PBEsol gives an isolated O adatom on Ag(111) (remark: not checked against measurements) an adsorption energy from the free atom (negative if bound) of -3.822 eV.
PBEsol predicts that a 4-atom Ta cluster on Ti(0001) (unreacted with the surface) (remark: the same calculation in r2SCAN+rVV10 missed its lab check; the program warned about an electronic state; the slab's magnetism may be an artefact) has an energy of the heaped or upright form less the flat-lying form of 1.85 eV.